DFT results

crystal  system  functional  remark  ⁶⁹Ga quadrupole coupling constant [MHz]  Voronoi spin population of the atom [electrons]
wurtzite GaN  defect pair of a substitutional Fe impurity at the Ga site and interstitial N (Fe(Ga)–N(i)), charge +2, spin 2, about C1 symmetry, nucleus: Ga with 4 N at 1.93 to 1.97 Å, 3.19 Å from the atom with the most spin  DD-PBE0 on HSE06 geometries  may be spin-contaminated  8.22  0.009
beta-Ga2O3  defect pair of a substitutional S impurity at the O site and a substitutional Zn impurity at the Ga site (SO–ZnGa), charge 0, spin 1/2, on the Ga site with 4 O at a mean 1.84 Å and the O site with 3 Ga at a mean 1.91 Å, about Cs symmetry, nucleus: Ga with 4 O at 1.83 to 1.88 Å, 3.21 Å from the atom with the most spin, mean of 2 alike  PBEsol on HSE06 geometries  this charge is never the stable one  16.9  0.001